1. a-Si3N4 with 4.3 NH2/nm² and 4.3 NH/nm², MoCl5 adsorbed on a full inhibitor layer of pivalic acid (bound by tBuCOOH + NH2* → C5H9O2* + NH3; 3.4 per nm²), less one molecule per cell,, 1.16 nm² cell: transition-state theory on rev-vdW-DF2//r2SCAN+rVV10 (remark: not checked against measurements; one patch of a glass that a learned potential made; the slab has a lower form; with estimated vibrations) Arrhenius activation energy of molecular desorption (400 °C) 0.92 eV, log10 of the rate constant of molecular desorption in s⁻¹ (250 °C) 10.2, log10 of the rate constant of molecular desorption in s⁻¹ (400 °C) 12.2